Simulation summary

AgPd<sub>2</sub>B (space group R3m, No. 160) was studied in r2SCAN, where its R(450 nm) equals 48 %, its R(550 nm) equals 60 %, its R(633 nm) equals 58 % and its R(650 nm) equals 58 %.